Calculated properties

non-crystalline InGaZnO₄ formed by cooling at 3 kelvin per picosecond, O atom (bonded to 2 In and 1 Ga; 3.89 Å from the defect) at an O vacancy holding one H (charge +1; as H on metal; the missing O was bonded to 1 In and 2 Ga; nearest metals Ga at 1.5 Å, Ga at 2.0 Å, In at 2.5 Å, In at 3.2 Å and Ga at 3.6 Å) / r²SCAN (remark: not checked against measurements; a learned potential made the glass; includes a lasting rearrangement of the glass; without the cell's charged background, about 0.2 eV higher per unit of positive charge; with the core hole its sign may differ) / O 1s binding energy shift in the initial-state approximation, relative to the O mean in the pristine film: -0.27 eV / O 1s binding energy shift in the initial-state approximation, relative to the same atom without the defect: -0.29 eV